Simulation summary

formula; case; functional; remark; result
Si-C cleavage by F⁻(aq) in Si(OH)₃-CH₂CH₂SiH₃ (cluster model for SiC or SiCO); 3 further explicit waters, etchant at 1 mol/L, associative path; r2SCAN-D4/SMD//B3LYP-D4; this method missed its lab check; "G_rel of the reactant complex (RC) at 25 °C, with the infinitely separated reactants set to zero 4.7 kJ mol⁻¹; Gibbs free energy of the first transition state (Si-F bond formation) relative to the separated reactants at 25 °C 52.6 kJ mol⁻¹; Gibbs free energy of the intermediate (adduct) relative to the separated reactants at 25 °C 38.1 kJ mol⁻¹; Gibbs free energy of TS2 (Si–C bond cleavage with H transfer) relative to the separated reactants at 25 °C 148.5 kJ mol⁻¹; G(product complex) − G(separated reactants) at 25 °C -71.8 kJ mol⁻¹"
decomposition of adsorbed SiOC(CF₃)(CHC(CF₃)(O)) to adsorbed hexafluoroacetylacetonate and an adsorbed silicon atom on Ir(211); hfac: hexafluoroacetylacetonate; RPBE//rev-vdW-DF2; not checked against measurements; reaction energy E_rxn, non-interacting separate adsorbates -0.09 eV